First-principles data

* La-In compound La₅In₂ (space group Ibam): r2SCAN meta-GGA density 6.50 g/cm^3, formation energy with respect to competing phases 36 meV/atom, cohesive energy of the solid 3.89 eV atom⁻¹, DOS at the Fermi level 0.95 per eV per atom
* CaMgPb (space group Pnma): r2SCAN+rVV10 density 5.49 g/cm^3, formation energy with respect to competing phases -85 meV/atom, cohesive energy of the solid 2.95 eV atom⁻¹, DOS at the Fermi level 0.05 per eV per atom
* Zr-Cd compound ZrCd (space group P4/mmm): r2SCAN, with faces that a learned potential relaxed and DFT didn't E_form of a 5 nm particle from MLFF-relaxed slabs not re-relaxed in DFT 0.146 eV atom⁻¹
* Hg₂CdZnS₄ (mercury cadmium zinc sulfide) (space group I4̄2m): r2SCAN+rVV10 E_f -0.53 eV atom⁻¹
* Y-Cu compound Y₃Cu₂ (space group Cmmm), (010) surface plane: r2SCAN meta-GGA r2SCAN-calculated adsorption energy E_ads for H₂O -0.91 eV, r2SCAN-calculated adsorption energy E_ads for NH₃ -0.93 eV, r2SCAN adsorption energy difference (H₂O minus NH₃) 0.021 eV
* Ag₃SbSe₄ (001) (space group I4̄2m): r2SCAN+rVV10 ionization potential (IP) 5.41 eV
* double perovskite TaAlSr₂O₆ (space group Fm3̄m): r2SCAN meta-GGA energy of the self-trapped electron level below the conduction band edge 1.37 eV, self-trapping energy EST for electrons 0.38 eV, Ta-centered electron polaron level depth 1.37 eV
* K2CdSiS4 (space group C2): r2SCAN+rVV10 volume 25.5 Å3/atom
* Sc2ZrO (space group Cmmm), (130) surface: r2SCAN meta-GGA γ_surf 1.54 J/m^2
* Ga₂LiNaSi₄O₁₂ (space group C2): HSE06 hybrid DFT calculated VBM–CBM gap 6.54 eV
* ZnSnAsP (space group I212121), interstitial Zn: r2SCAN, against HSE06's band edges donor level below the CBM 0.13 eV, deepest defect transition level, from the nearer of the VBM and CBM 0.46 eV
* Ta-Ru compound TaRu₃ (space group Pm3̄m), (111) surface plane: RPBE CO adsorption energy (RPBE) -1.794 eV
* Sn₂Be₂AsP₃ (space group C2): r2SCAN meta-GGA bulk elastic modulus 76 GPa
* RuSi₃₁B₁₆P₁₆ (space group C2): HSE06 hybrid DFT calculated VBM–CBM gap 1.16 eV
* PtGe4 (space group Ccce): r2SCAN meta-GGA bulk elastic modulus 96 GPa
* CsCl-type NiSi: r2SCAN meta-GGA density 6.57 g/cm^3, formation energy with respect to competing phases 239 meV/atom, cohesive energy of the solid 4.90 eV atom⁻¹, DOS at the Fermi level 0.21 per eV per atom; vs observed: NiSi (B31 (MnP type), Pnma): density 5.86 g/cm³